Relaxed structures from a DFT study of RuH2(PF3)4 adsorbed on Ru(0001) precovered with 1.9 PF3 per nm²

They can include metastable forms and reference structures, such as a clean host or a free molecule. Learned potentials proposed many of the starting structures, and made any amorphous part.

A slab (F9P3Ru100), relaxed in rev-vdW-DF2 with the first 50 atoms held:
112
Lattice="13.5531 0 0 -6.7765 11.7373 0 0 0 22.5" pbc="T T F"
Ru 0 1.565 6
Ru 2.711 1.565 6
Ru 5.421 1.565 6
Ru 8.132 1.565 6
Ru 10.842 1.565 6
Ru -1.355 3.912 6
Ru 1.355 3.912 6
Ru 4.066 3.912 6
Ru 6.777 3.912 6
Ru 9.487 3.912 6
Ru -2.711 6.26 6
Ru 0 6.26 6
Ru 2.711 6.26 6
Ru 5.421 6.26 6
Ru 8.132 6.26 6
Ru -4.066 8.607 6
Ru -1.355 8.607 6
Ru 1.355 8.607 6
Ru 4.066 8.607 6
Ru 6.776 8.607 6
Ru -5.421 10.955 6
Ru -2.711 10.955 6
Ru 0 10.955 6
Ru 2.711 10.955 6
Ru 5.421 10.955 6
Ru 1.355 0.782 8.138
Ru 4.066 0.782 8.138
Ru 6.777 0.782 8.138
Ru 9.487 0.782 8.138
Ru 12.198 0.782 8.138
Ru 0 3.13 8.138
Ru 2.711 3.13 8.138
Ru 5.421 3.13 8.138
Ru 8.132 3.13 8.138
Ru 10.843 3.13 8.138
Ru -1.355 5.477 8.138
Ru 1.355 5.477 8.138
Ru 4.066 5.477 8.138
Ru 6.777 5.477 8.138
Ru 9.487 5.477 8.138
Ru -2.711 7.825 8.138
Ru 0 7.825 8.138
Ru 2.711 7.825 8.138
Ru 5.421 7.825 8.138
Ru 8.132 7.825 8.138
Ru -4.066 10.172 8.138
Ru -1.355 10.172 8.138
Ru 1.355 10.172 8.138
Ru 4.066 10.172 8.138
Ru 6.777 10.172 8.138
Ru 0.008 1.571 10.269
Ru 2.714 1.56 10.281
Ru 5.419 1.567 10.279
Ru 8.128 1.564 10.281
Ru 10.835 1.577 10.27
Ru -1.36 3.9 10.255
Ru 1.344 3.919 10.281
Ru 4.072 3.912 10.282
Ru 6.774 3.91 10.275
Ru 9.492 3.919 10.276
Ru 2.708 6.25 10.27
Ru -2.72 6.264 10.261
Ru 0.009 6.27 10.255
Ru 5.414 6.267 10.272
Ru 8.133 6.256 10.282
Ru -4.062 8.608 10.283
Ru -1.358 8.6 10.277
Ru 1.343 8.61 10.269
Ru 4.07 8.614 10.267
Ru 6.776 8.607 10.289
Ru 5.416 10.948 10.267
Ru -5.43 10.959 10.272
Ru -2.71 10.958 10.275
Ru -0.002 10.959 10.28
Ru 2.716 10.951 10.265
Ru 1.379 0.786 12.338
Ru 4.066 0.781 12.343
Ru 6.779 0.779 12.341
Ru 9.465 0.784 12.335
Ru 0.026 3.128 12.33
Ru 2.711 3.13 12.339
Ru 5.424 3.129 12.343
Ru 8.13 3.133 12.34
Ru 10.817 3.128 12.333
Ru 1.37 5.46 12.331
Ru 4.075 5.455 12.337
Ru 6.779 5.479 12.339
Ru 9.466 5.479 12.338
Ru -2.725 7.841 12.338
Ru -0.012 7.849 12.333
Ru 5.442 7.82 12.339
Ru 8.127 7.827 12.34
Ru -4.066 10.172 12.338
Ru -1.359 10.173 12.34
Ru 1.343 10.19 12.334
Ru 4.065 10.174 12.333
Ru 6.79 10.155 12.338
Ru 12.198 0.782 12.449
Ru -1.353 5.476 12.449
Ru 2.712 7.827 12.448
P -1.359 5.469 14.65
P 2.721 7.859 14.649
P 12.211 0.758 14.65
F -2.267 4.437 15.436
F -0.018 5.198 15.447
F -1.803 6.763 15.446
F 1.361 8.03 15.444
F 3.538 8.977 15.422
F 5.98 11.227 15.426
F 10.855 0.912 15.452
F -0.515 1.846 15.451
F 3.27 6.618 15.463

A slab (F9P3Ru100), relaxed in rev-vdW-DF2 with the first 50 atoms held:
112
Lattice="13.5531 0 0 -6.7765 11.7373 0 0 0 22.5" pbc="T T F"
Ru 0 1.565 6
Ru 2.711 1.565 6
Ru 5.421 1.565 6
Ru 8.132 1.565 6
Ru 10.842 1.565 6
Ru -1.355 3.912 6
Ru 1.355 3.912 6
Ru 4.066 3.912 6
Ru 6.777 3.912 6
Ru 9.487 3.912 6
Ru -2.711 6.26 6
Ru 0 6.26 6
Ru 2.711 6.26 6
Ru 5.421 6.26 6
Ru 8.132 6.26 6
Ru -4.066 8.607 6
Ru -1.355 8.607 6
Ru 1.355 8.607 6
Ru 4.066 8.607 6
Ru 6.776 8.607 6
Ru -5.421 10.955 6
Ru -2.711 10.955 6
Ru 0 10.955 6
Ru 2.711 10.955 6
Ru 5.421 10.955 6
Ru 1.355 0.782 8.138
Ru 4.066 0.782 8.138
Ru 6.777 0.782 8.138
Ru 9.487 0.782 8.138
Ru 12.198 0.782 8.138
Ru 0 3.13 8.138
Ru 2.711 3.13 8.138
Ru 5.421 3.13 8.138
Ru 8.132 3.13 8.138
Ru 10.843 3.13 8.138
Ru -1.355 5.477 8.138
Ru 1.355 5.477 8.138
Ru 4.066 5.477 8.138
Ru 6.777 5.477 8.138
Ru 9.487 5.477 8.138
Ru -2.711 7.825 8.138
Ru 0 7.825 8.138
Ru 2.711 7.825 8.138
Ru 5.421 7.825 8.138
Ru 8.132 7.825 8.138
Ru -4.066 10.172 8.138
Ru -1.355 10.172 8.138
Ru 1.355 10.172 8.138
Ru 4.066 10.172 8.138
Ru 6.777 10.172 8.138
Ru 0.008 1.572 10.27
Ru 2.714 1.56 10.282
Ru 5.418 1.566 10.279
Ru 8.127 1.565 10.28
Ru 10.834 1.574 10.269
Ru -1.36 3.899 10.255
Ru 1.344 3.919 10.281
Ru 4.071 3.912 10.281
Ru 6.774 3.91 10.275
Ru 9.492 3.918 10.277
Ru 2.71 6.25 10.269
Ru -2.719 6.266 10.261
Ru 0.009 6.27 10.255
Ru 5.413 6.265 10.272
Ru 8.133 6.256 10.283
Ru -4.062 8.608 10.282
Ru -1.359 8.6 10.277
Ru 1.341 8.608 10.27
Ru 4.069 8.615 10.267
Ru 6.776 8.608 10.289
Ru 5.418 10.948 10.267
Ru -5.431 10.958 10.272
Ru -2.709 10.958 10.275
Ru -0.001 10.959 10.281
Ru 2.717 10.952 10.265
Ru 1.379 0.786 12.337
Ru 4.068 0.78 12.343
Ru 6.781 0.782 12.341
Ru 9.466 0.784 12.334
Ru 0.022 3.126 12.331
Ru 2.711 3.13 12.339
Ru 5.422 3.131 12.343
Ru 8.13 3.133 12.34
Ru 10.815 3.128 12.333
Ru 1.37 5.456 12.33
Ru 4.075 5.455 12.338
Ru 6.777 5.478 12.338
Ru 9.466 5.482 12.338
Ru -2.723 7.842 12.338
Ru -0.011 7.848 12.333
Ru 5.443 7.821 12.338
Ru 8.128 7.828 12.34
Ru -4.066 10.17 12.339
Ru -1.359 10.172 12.34
Ru 1.344 10.191 12.335
Ru 4.064 10.173 12.333
Ru 6.792 10.157 12.339
Ru 12.197 0.78 12.448
Ru -1.353 5.476 12.448
Ru 2.711 7.826 12.449
P 12.174 0.759 14.649
P -1.351 5.485 14.65
P 2.737 7.826 14.65
F 11.339 1.846 15.442
F -0.45 4.456 15.447
F -2.695 5.229 15.445
F 2.217 6.561 15.45
F -0.905 6.786 15.436
F 4.106 7.996 15.427
F 4.848 11.227 15.424
F -0.03 0.915 15.462
F 1.918 8.917 15.452

A slab (F9P3Ru100), relaxed in rev-vdW-DF2 with the first 50 atoms held:
112
Lattice="13.5531 0 0 -6.7765 11.7373 0 0 0 22.5" pbc="T T F"
Ru 0 1.565 6
Ru 2.711 1.565 6
Ru 5.421 1.565 6
Ru 8.132 1.565 6
Ru 10.842 1.565 6
Ru -1.355 3.912 6
Ru 1.355 3.912 6
Ru 4.066 3.912 6
Ru 6.777 3.912 6
Ru 9.487 3.912 6
Ru -2.711 6.26 6
Ru 0 6.26 6
Ru 2.711 6.26 6
Ru 5.421 6.26 6
Ru 8.132 6.26 6
Ru -4.066 8.607 6
Ru -1.355 8.607 6
Ru 1.355 8.607 6
Ru 4.066 8.607 6
Ru 6.776 8.607 6
Ru -5.421 10.955 6
Ru -2.711 10.955 6
Ru 0 10.955 6
Ru 2.711 10.955 6
Ru 5.421 10.955 6
Ru 1.355 0.782 8.138
Ru 4.066 0.782 8.138
Ru 6.777 0.782 8.138
Ru 9.487 0.782 8.138
Ru 12.198 0.782 8.138
Ru 0 3.13 8.138
Ru 2.711 3.13 8.138
Ru 5.421 3.13 8.138
Ru 8.132 3.13 8.138
Ru 10.843 3.13 8.138
Ru -1.355 5.477 8.138
Ru 1.355 5.477 8.138
Ru 4.066 5.477 8.138
Ru 6.777 5.477 8.138
Ru 9.487 5.477 8.138
Ru -2.711 7.825 8.138
Ru 0 7.825 8.138
Ru 2.711 7.825 8.138
Ru 5.421 7.825 8.138
Ru 8.132 7.825 8.138
Ru -4.066 10.172 8.138
Ru -1.355 10.172 8.138
Ru 1.355 10.172 8.138
Ru 4.066 10.172 8.138
Ru 6.777 10.172 8.138
Ru 0.001 1.564 10.289
Ru 2.713 1.564 10.276
Ru 5.418 1.563 10.285
Ru 8.123 1.571 10.261
Ru 10.845 1.573 10.268
Ru -1.363 3.906 10.269
Ru 1.346 3.919 10.277
Ru 4.069 3.913 10.282
Ru 6.777 3.912 10.28
Ru 9.49 3.91 10.265
Ru 2.711 6.249 10.268
Ru -2.719 6.266 10.261
Ru 0.011 6.266 10.256
Ru 5.411 6.265 10.272
Ru 8.133 6.26 10.281
Ru -4.065 8.611 10.284
Ru -1.361 8.597 10.275
Ru 1.344 8.613 10.278
Ru 4.074 8.614 10.269
Ru 6.777 8.604 10.282
Ru 2.71 10.942 10.256
Ru -5.419 10.953 10.277
Ru -2.717 10.959 10.275
Ru 0.007 10.964 10.276
Ru 5.413 10.961 10.276
Ru 1.352 0.784 12.341
Ru 4.068 0.781 12.343
Ru 6.754 0.786 12.337
Ru 12.218 0.778 12.337
Ru 0.011 3.114 12.337
Ru 2.708 3.125 12.34
Ru 5.418 3.135 12.342
Ru 8.121 3.148 12.335
Ru 10.845 3.129 12.334
Ru 1.37 5.457 12.332
Ru 4.077 5.457 12.339
Ru 6.777 5.475 12.337
Ru 9.466 5.478 12.335
Ru -2.722 7.844 12.337
Ru -0.011 7.849 12.331
Ru 5.446 7.825 12.338
Ru 8.128 7.824 12.342
Ru -4.064 10.169 12.343
Ru -1.357 10.173 12.336
Ru 1.328 10.173 12.332
Ru 4.09 10.168 12.331
Ru 6.779 10.178 12.34
Ru 9.487 0.782 12.448
Ru -1.355 5.48 12.448
Ru 2.713 7.823 12.45
P 9.52 0.798 14.648
P -1.381 5.485 14.65
P 2.718 7.805 14.651
F 10.104 2.054 15.419
F -2.756 5.343 15.423
F 2.276 6.5 15.433
F 4.061 8.064 15.448
F 3.557 11.43 15.44
F 8.172 0.676 15.467
F -0.587 4.377 15.453
F -0.837 6.739 15.451
F 1.813 8.829 15.451

A slab (F9P3Ru100), relaxed in rev-vdW-DF2 with the first 50 atoms held:
112
Lattice="13.5531 0 0 -6.7765 11.7373 0 0 0 22.5" pbc="T T F"
Ru 0 1.565 6
Ru 2.711 1.565 6
Ru 5.421 1.565 6
Ru 8.132 1.565 6
Ru 10.842 1.565 6
Ru -1.355 3.912 6
Ru 1.355 3.912 6
Ru 4.066 3.912 6
Ru 6.777 3.912 6
Ru 9.487 3.912 6
Ru -2.711 6.26 6
Ru 0 6.26 6
Ru 2.711 6.26 6
Ru 5.421 6.26 6
Ru 8.132 6.26 6
Ru -4.066 8.607 6
Ru -1.355 8.607 6
Ru 1.355 8.607 6
Ru 4.066 8.607 6
Ru 6.776 8.607 6
Ru -5.421 10.955 6
Ru -2.711 10.955 6
Ru 0 10.955 6
Ru 2.711 10.955 6
Ru 5.421 10.955 6
Ru 1.355 0.782 8.138
Ru 4.066 0.782 8.138
Ru 6.777 0.782 8.138
Ru 9.487 0.782 8.138
Ru 12.198 0.782 8.138
Ru 0 3.13 8.138
Ru 2.711 3.13 8.138
Ru 5.421 3.13 8.138
Ru 8.132 3.13 8.138
Ru 10.843 3.13 8.138
Ru -1.355 5.477 8.138
Ru 1.355 5.477 8.138
Ru 4.066 5.477 8.138
Ru 6.777 5.477 8.138
Ru 9.487 5.477 8.138
Ru -2.711 7.825 8.138
Ru 0 7.825 8.138
Ru 2.711 7.825 8.138
Ru 5.421 7.825 8.138
Ru 8.132 7.825 8.138
Ru -4.066 10.172 8.138
Ru -1.355 10.172 8.138
Ru 1.355 10.172 8.138
Ru 4.066 10.172 8.138
Ru 6.777 10.172 8.138
Ru 0 1.57 10.281
Ru 2.715 1.569 10.28
Ru 5.421 1.557 10.274
Ru 8.127 1.564 10.281
Ru 10.839 1.566 10.283
Ru -1.353 3.903 10.26
Ru 1.346 3.917 10.274
Ru 4.065 3.913 10.274
Ru 6.771 3.916 10.281
Ru 9.496 3.918 10.277
Ru 8.13 6.25 10.269
Ru -2.724 6.269 10.265
Ru 0.009 6.264 10.269
Ru 2.71 6.254 10.28
Ru 5.427 6.266 10.274
Ru -4.054 8.614 10.265
Ru -1.357 8.594 10.264
Ru 1.345 8.614 10.278
Ru 4.068 8.604 10.281
Ru 6.765 8.611 10.26
Ru -5.423 10.945 10.278
Ru -2.72 10.961 10.269
Ru 0.007 10.962 10.259
Ru 2.71 10.953 10.283
Ru 5.423 10.958 10.283
Ru 1.355 0.784 12.339
Ru 4.05 0.802 12.338
Ru 6.787 0.805 12.337
Ru 9.492 0.788 12.341
Ru 12.199 0.775 12.341
Ru 0.015 3.108 12.338
Ru 2.711 3.132 12.339
Ru 5.42 3.13 12.34
Ru 8.132 3.127 12.34
Ru 10.827 3.115 12.336
Ru 1.381 5.48 12.338
Ru 4.068 5.475 12.341
Ru 6.767 5.456 12.338
Ru 9.476 5.46 12.332
Ru -2.711 7.825 12.328
Ru 0.021 7.823 12.333
Ru 2.712 7.827 12.339
Ru 5.395 7.824 12.338
Ru -4.077 10.192 12.333
Ru 1.377 10.166 12.336
Ru 4.059 10.174 12.34
Ru 6.769 10.194 12.336
Ru -1.355 5.472 12.448
Ru 8.129 7.827 12.446
Ru -1.35 10.174 12.448
P -1.319 5.388 14.647
P 8.042 7.833 14.646
P -1.297 10.242 14.648
F -1.318 3.987 15.389
F -0.109 6.026 15.443
F 7.995 6.466 15.44
F 6.827 8.528 15.39
F -0.087 10.945 15.391
F -2.457 10.966 15.445
F -2.485 6.051 15.485
F -4.356 8.516 15.484
F -1.284 8.899 15.483

A slab (F21H2P7Ru101), relaxed in rev-vdW-DF2 with the first 50 atoms held:
131
Lattice="13.5531 0 0 -6.7765 11.7373 0 0 0 27.5" pbc="T T F"
Ru 0 1.565 6
Ru 2.711 1.565 6
Ru 5.421 1.565 6
Ru 8.132 1.565 6
Ru 10.842 1.565 6
Ru -1.355 3.912 6
Ru 1.355 3.912 6
Ru 4.066 3.912 6
Ru 6.777 3.912 6
Ru 9.487 3.912 6
Ru -2.711 6.26 6
Ru 0 6.26 6
Ru 2.711 6.26 6
Ru 5.421 6.26 6
Ru 8.132 6.26 6
Ru -4.066 8.607 6
Ru -1.355 8.607 6
Ru 1.355 8.607 6
Ru 4.066 8.607 6
Ru 6.776 8.607 6
Ru -5.421 10.955 6
Ru -2.711 10.955 6
Ru 0 10.955 6
Ru 2.711 10.955 6
Ru 5.421 10.955 6
Ru 1.355 0.782 8.138
Ru 4.066 0.782 8.138
Ru 6.777 0.782 8.138
Ru 9.487 0.782 8.138
Ru 12.198 0.782 8.138
Ru 0 3.13 8.138
Ru 2.711 3.13 8.138
Ru 5.421 3.13 8.138
Ru 8.132 3.13 8.138
Ru 10.843 3.13 8.138
Ru -1.355 5.477 8.138
Ru 1.355 5.477 8.138
Ru 4.066 5.477 8.138
Ru 6.777 5.477 8.138
Ru 9.487 5.477 8.138
Ru -2.711 7.825 8.138
Ru 0 7.825 8.138
Ru 2.711 7.825 8.138
Ru 5.421 7.825 8.138
Ru 8.132 7.825 8.138
Ru -4.066 10.172 8.138
Ru -1.355 10.172 8.138
Ru 1.355 10.172 8.138
Ru 4.066 10.172 8.138
Ru 6.777 10.172 8.138
Ru -0.001 1.568 10.265
Ru 2.719 1.568 10.277
Ru 5.424 1.551 10.255
Ru 8.123 1.566 10.285
Ru 10.849 1.567 10.269
Ru -1.354 3.904 10.274
Ru 1.352 3.916 10.283
Ru 4.063 3.917 10.27
Ru 6.771 3.917 10.275
Ru 9.496 3.918 10.267
Ru -2.716 6.266 10.271
Ru 0.013 6.276 10.273
Ru 2.715 6.253 10.267
Ru 5.409 6.263 10.273
Ru 8.126 6.256 10.269
Ru -4.057 8.61 10.265
Ru -1.357 8.602 10.27
Ru 1.338 8.613 10.254
Ru 4.069 8.619 10.265
Ru 6.773 8.604 10.284
Ru 2.717 10.949 10.273
Ru -5.429 10.954 10.275
Ru -2.717 10.962 10.267
Ru 0.004 10.96 10.279
Ru 5.419 10.957 10.28
Ru 1.394 0.787 12.329
Ru 4.037 0.77 12.326
Ru 6.799 0.78 12.335
Ru 9.468 0.763 12.334
Ru 2.677 3.127 12.328
Ru 8.146 3.148 12.349
Ru -1.348 5.492 12.333
Ru 1.336 5.461 12.328
Ru 4.058 5.477 12.332
Ru 6.756 5.508 12.333
Ru 9.508 5.507 12.346
Ru -2.726 7.818 12.333
Ru -0.013 7.811 12.326
Ru 5.435 7.816 12.328
Ru 8.142 7.821 12.328
Ru 6.816 10.124 12.337
Ru -4.085 10.171 12.325
Ru 1.366 10.194 12.326
Ru 4.034 10.166 12.336
Ru 10.824 3.147 12.371
Ru 0.037 3.156 12.351
Ru 2.709 7.827 12.448
Ru 12.22 0.723 12.537
Ru 5.392 3.122 12.458
Ru -1.358 10.175 12.451
H 12.165 2.332 13.377
H 8.065 3.35 14.1
P 4.968 3.082 14.624
Ru 9.613 4.074 14.641
P 5.681 11.71 14.595
P 2.729 7.829 14.65
P -1.425 10.182 14.652
F 6.636 10.472 14.963
F 3.991 1.99 15.241
F 4.305 4.343 15.324
F 6.906 5.837 15.282
F -1.363 6.108 15.264
F 4.109 7.708 15.418
F -2.816 10.255 15.406
F 4.437 11.196 15.426
F 1.953 6.708 15.454
F -0.823 8.97 15.47
F 2.168 9.073 15.45
F -0.704 11.341 15.456
F 8.76 1.05 15.607
F -0.776 3.825 15.627
P -2.067 4.73 15.616
F 8.881 7.149 15.609
F -0.507 0.956 15.675
F 6.131 2.878 15.681
P 8.438 5.63 15.665
P 9.354 2.428 16.104
F 10.598 1.869 16.902
F -2.149 4.963 17.176
F 8.235 5.558 17.227
F 8.404 2.626 17.343

A slab (F21H2P7Ru101), relaxed in rev-vdW-DF2 with the first 50 atoms held:
131
Lattice="13.5531 0 0 -6.7765 11.7373 0 0 0 27.5" pbc="T T F"
Ru 0 1.565 6
Ru 2.711 1.565 6
Ru 5.421 1.565 6
Ru 8.132 1.565 6
Ru 10.842 1.565 6
Ru -1.355 3.912 6
Ru 1.355 3.912 6
Ru 4.066 3.912 6
Ru 6.777 3.912 6
Ru 9.487 3.912 6
Ru -2.711 6.26 6
Ru 0 6.26 6
Ru 2.711 6.26 6
Ru 5.421 6.26 6
Ru 8.132 6.26 6
Ru -4.066 8.607 6
Ru -1.355 8.607 6
Ru 1.355 8.607 6
Ru 4.066 8.607 6
Ru 6.776 8.607 6
Ru -5.421 10.955 6
Ru -2.711 10.955 6
Ru 0 10.955 6
Ru 2.711 10.955 6
Ru 5.421 10.955 6
Ru 1.355 0.782 8.138
Ru 4.066 0.782 8.138
Ru 6.777 0.782 8.138
Ru 9.487 0.782 8.138
Ru 12.198 0.782 8.138
Ru 0 3.13 8.138
Ru 2.711 3.13 8.138
Ru 5.421 3.13 8.138
Ru 8.132 3.13 8.138
Ru 10.843 3.13 8.138
Ru -1.355 5.477 8.138
Ru 1.355 5.477 8.138
Ru 4.066 5.477 8.138
Ru 6.777 5.477 8.138
Ru 9.487 5.477 8.138
Ru -2.711 7.825 8.138
Ru 0 7.825 8.138
Ru 2.711 7.825 8.138
Ru 5.421 7.825 8.138
Ru 8.132 7.825 8.138
Ru -4.066 10.172 8.138
Ru -1.355 10.172 8.138
Ru 1.355 10.172 8.138
Ru 4.066 10.172 8.138
Ru 6.777 10.172 8.138
Ru -0.004 1.575 10.272
Ru 2.721 1.568 10.281
Ru 5.425 1.551 10.253
Ru 8.125 1.559 10.281
Ru 10.845 1.57 10.282
Ru -1.347 3.911 10.277
Ru 1.352 3.909 10.271
Ru 4.053 3.922 10.255
Ru 6.766 3.918 10.269
Ru 9.495 3.916 10.268
Ru -2.71 6.264 10.279
Ru 0.003 6.273 10.269
Ru 2.723 6.264 10.265
Ru 5.421 6.259 10.283
Ru 8.13 6.255 10.273
Ru -4.056 8.609 10.268
Ru -1.35 8.604 10.269
Ru 1.342 8.601 10.264
Ru 4.065 8.616 10.281
Ru 6.776 8.607 10.273
Ru -5.432 10.955 10.276
Ru -2.715 10.96 10.264
Ru -0.001 10.964 10.268
Ru 2.72 10.962 10.279
Ru 5.424 10.956 10.266
Ru 1.393 0.778 12.331
Ru 4.034 0.765 12.325
Ru 6.794 0.769 12.332
Ru 9.464 0.77 12.344
Ru 0.026 3.141 12.349
Ru 2.679 3.114 12.322
Ru 8.12 3.137 12.337
Ru -1.35 5.496 12.342
Ru 4.085 5.504 12.33
Ru 6.769 5.503 12.335
Ru -2.736 7.818 12.33
Ru 0.004 7.834 12.326
Ru 5.423 7.824 12.328
Ru 8.142 7.829 12.329
Ru 2.728 7.858 12.326
Ru 6.814 10.131 12.331
Ru -4.084 10.176 12.328
Ru 1.377 10.176 12.33
Ru 4.028 10.159 12.333
Ru 5.382 3.119 12.442
Ru 10.8 3.16 12.39
Ru 1.374 5.488 12.447
Ru 9.495 5.5 12.353
Ru 12.221 0.726 12.53
Ru -1.352 10.17 12.451
H 12.149 2.339 13.373
H 7.775 3.402 14.066
P 12.572 0.116 14.62
P 5.034 2.872 14.605
P 1.74 5.702 14.613
P -1.42 10.013 14.65
Ru 9.342 4.024 14.654
F -1.321 5.638 14.964
F 6.169 10.371 15.075
F 3.567 2.693 15.194
F 3.236 5.826 15.154
F 6.965 6.283 15.287
F -1.624 8.595 15.331
F 0.176 0.844 15.414
F 5.687 1.639 15.361
F 1.159 6.938 15.415
F -0.177 10.464 15.514
F -2.534 10.778 15.471
F 5.494 3.983 15.631
P -2.274 4.494 15.559
F 1.289 4.576 15.623
F 11.428 0.339 15.684
F 8.622 0.984 15.72
P 8.394 5.725 15.693
F 9.157 7.111 15.731
F -1.183 3.381 15.773
P 8.927 2.463 16.178
F -2.267 5.046 17.039
F 7.684 2.647 17.128
F 8.122 5.617 17.244
F 9.988 2.149 17.302

A slab (F21H2P7Ru101), relaxed in rev-vdW-DF2 with the first 50 atoms held:
131
Lattice="13.5531 0 0 -6.7765 11.7373 0 0 0 27.5" pbc="T T F"
Ru 0 1.565 6
Ru 2.711 1.565 6
Ru 5.421 1.565 6
Ru 8.132 1.565 6
Ru 10.842 1.565 6
Ru -1.355 3.912 6
Ru 1.355 3.912 6
Ru 4.066 3.912 6
Ru 6.777 3.912 6
Ru 9.487 3.912 6
Ru -2.711 6.26 6
Ru 0 6.26 6
Ru 2.711 6.26 6
Ru 5.421 6.26 6
Ru 8.132 6.26 6
Ru -4.066 8.607 6
Ru -1.355 8.607 6
Ru 1.355 8.607 6
Ru 4.066 8.607 6
Ru 6.776 8.607 6
Ru -5.421 10.955 6
Ru -2.711 10.955 6
Ru 0 10.955 6
Ru 2.711 10.955 6
Ru 5.421 10.955 6
Ru 1.355 0.782 8.138
Ru 4.066 0.782 8.138
Ru 6.777 0.782 8.138
Ru 9.487 0.782 8.138
Ru 12.198 0.782 8.138
Ru 0 3.13 8.138
Ru 2.711 3.13 8.138
Ru 5.421 3.13 8.138
Ru 8.132 3.13 8.138
Ru 10.843 3.13 8.138
Ru -1.355 5.477 8.138
Ru 1.355 5.477 8.138
Ru 4.066 5.477 8.138
Ru 6.777 5.477 8.138
Ru 9.487 5.477 8.138
Ru -2.711 7.825 8.138
Ru 0 7.825 8.138
Ru 2.711 7.825 8.138
Ru 5.421 7.825 8.138
Ru 8.132 7.825 8.138
Ru -4.066 10.172 8.138
Ru -1.355 10.172 8.138
Ru 1.355 10.172 8.138
Ru 4.066 10.172 8.138
Ru 6.777 10.172 8.138
Ru -0.003 1.568 10.265
Ru 2.715 1.57 10.267
Ru 5.424 1.559 10.258
Ru 8.126 1.561 10.272
Ru 10.849 1.571 10.275
Ru -1.356 3.906 10.279
Ru 1.354 3.913 10.276
Ru 4.063 3.912 10.271
Ru 6.765 3.911 10.268
Ru 9.499 3.922 10.275
Ru -2.712 6.266 10.272
Ru 0.005 6.279 10.264
Ru 2.716 6.251 10.264
Ru 5.408 6.26 10.271
Ru 8.14 6.257 10.273
Ru -4.07 8.606 10.259
Ru -1.35 8.608 10.273
Ru 1.345 8.604 10.261
Ru 4.068 8.621 10.263
Ru 6.777 8.598 10.286
Ru -2.713 10.945 10.279
Ru 2.72 10.949 10.267
Ru -5.429 10.959 10.272
Ru 0 10.96 10.287
Ru 5.418 10.956 10.281
Ru 1.394 0.787 12.325
Ru 4.051 0.75 12.324
Ru 6.788 0.761 12.329
Ru 9.466 0.762 12.334
Ru 0.035 3.148 12.343
Ru 2.668 3.131 12.326
Ru 8.129 3.138 12.335
Ru -1.334 5.49 12.339
Ru 1.344 5.459 12.319
Ru 4.068 5.475 12.332
Ru 6.757 5.497 12.329
Ru 0.009 7.825 12.325
Ru 5.437 7.806 12.325
Ru 8.119 7.803 12.332
Ru 6.812 10.125 12.331
Ru -4.092 10.199 12.322
Ru -1.333 10.203 12.333
Ru 1.356 10.191 12.325
Ru 4.033 10.161 12.335
Ru 10.813 3.146 12.389
Ru 9.495 5.478 12.361
Ru 2.713 7.822 12.448
Ru 12.22 0.718 12.54
Ru 5.386 3.115 12.456
Ru -2.708 7.85 12.463
H 12.173 2.328 13.381
H 7.913 3.28 14.083
P 4.889 2.858 14.595
P 2.695 7.81 14.65
P -2.651 8.574 14.555
P 5.648 11.643 14.58
Ru 9.451 3.975 14.653
F -1.13 5.569 14.897
F 6.536 10.337 14.903
F 3.947 1.657 15.069
F -3.81 9.518 15.115
F -1.436 9.491 15.055
F 4.143 4 15.397
F 2.059 6.587 15.43
F 1.947 8.957 15.442
F 4.379 11.172 15.403
P -2.155 4.512 15.545
F 8.299 7.021 15.464
F 4.059 7.869 15.451
F 8.559 0.956 15.619
F 13.078 0.802 15.695
F 6.022 2.574 15.663
F 6.657 5.345 15.694
F -1.078 3.393 15.8
P 8.235 5.462 15.753
F -2.615 7.603 15.806
P 9.176 2.326 16.11
F 10.412 1.744 16.9
F -2.141 5.118 17
F 8.386 5.563 17.318
F 8.238 2.541 17.358
